First-principles data

When Cs4MgBi2 [R-3m] is calculated with HSE06, the theoretical least direct gap is 1.07 eV.
When Lu2Mn3Se6 [C222] is calculated with HSE06, the theoretical least direct gap is 1.05 eV.
We ran HSE06 on LaAgTiO4 [P4/nmm] and found that its theoretical least direct gap is 3.27 eV.
We ran HSEsol on Rb2WCl6 [I4/mmm] and found that its theoretical least direct gap is 1.22 eV, its density is 3.77 g/cm³ and its energy above competing phases is -61 meV/atom.
We ran HSE06 on Pd3BrCl5 [P-1] and found that its theoretical least direct gap is 2.07 eV.
When Ag3Al2Te4I [I-4m2] is calculated with r2SCANh, the theoretical least direct gap is 1.61 eV and the density is 5.35 g/cm³.
We ran r2SCAN+rVV10 on Bi2OCl2F2 [C2/m] and found that its theoretical least direct gap is 4.00 eV.
We ran PBE on B7PO12 [P1] and found that its theoretical least direct gap is 5.01 eV.
We ran HSEsol on Cu2CdSiS4 [I-42m] and found that its theoretical least direct gap is 2.34 eV, its density is 4.38 g/cm³ and its energy above competing phases is -28 meV/atom. Measurements on Cu2CdSiS4 (orthorhombic, Pmn21) find a band gap of 2.45 eV. Measurements on Cu2CdSiS4 (wurtz-stannite, Pmn21) find a density of 4.258 g/cm³ (300 K, X-ray).
When PdGa2S4 [I4/m] is calculated with HSE06, the theoretical least direct gap is 2.94 eV.
When AlHfTaO6 [P-31c] is calculated with PBE, the theoretical least direct gap is 3.74 eV.
We ran HSE06 on CuIn2Br3 [Cmcm] and found that its theoretical least direct gap is 2.04 eV.